DFT results

Sr3Cl2F4(001) surface in No. 139 by DFT (r2SCAN) => specific surface energy 0.2 J/m²
ordered MgTe0.2Se0.6S0.2(0001) surface in No. 156 by DFT (r2SCAN) (remark: may be polar) => specific surface energy 0.6 J/m²
ScAl7O12 in Pc, (010) surface by DFT (r2SCAN) => specific surface energy 2.1 J/m²
Al3Cu26PtSc6(102) surface in No. 115 by DFT (r2SCAN) => specific surface energy 1.7 J/m²
K2NbF7 in P21/c, (102) surface by DFT (r2SCAN) => specific surface energy 0.2 J/m²
chalcostibite CuSbS2(015) surface by r²SCAN+rVV10 => specific surface energy 0.5 J/m²
Ga2Ir(311) surface in No. 225 by DFT (r2SCAN) (remark: perhaps lowered by a distortion) => specific surface energy 1.2 J/m²
Rb2SnP2 in Ibam, (100) surface by DFT (r2SCAN) => specific surface energy 0.3 J/m²